S4Se3TeTi4 (P3m1, No. 156) / LDA (remark: doubtful: it includes the strain energy of another functional's geometry) / ΔH_mix relative to TiSSe (P3m1) and TiSTe (P3m1) 0.893 meV/atom